Benchmark for Zr2TlN (P63/mmc)

Lattice constant a. In the lab it is 3.3 Å (MAX phase). Calculations give 3.317 Å with r²SCAN.

Lattice constant c. Measurements give 14.71 Å (MAX phase). Calculations give 14.84 Å with r²SCAN.

Density. Measurements give 9.6 g/cm³ (M2AX (211 MAX phase), theoretical density from lattice parameters). Calculations give 9.5 g/cm³ with r2SCAN+rVV10, 9.52 g/cm³ with HSE and 9.4 g/cm³ with r²SCAN.